{"compound": "w-aluminium nitride", "system": "Ag_{Al}, charge 0, spin 1, about C1 symmetry, nucleus: N with 3 Al at 1.83 to 1.87 Å and 1 Ag at 2.12 Å, 3.49 Å from the atom with the most spin", "method": "r2SCAN on HSE06 geometries", "e²Qq/h (¹⁴N) [MHz]": 2.25, "site spin magnetisation (Voronoi-cell integration) [electrons]": 0.250}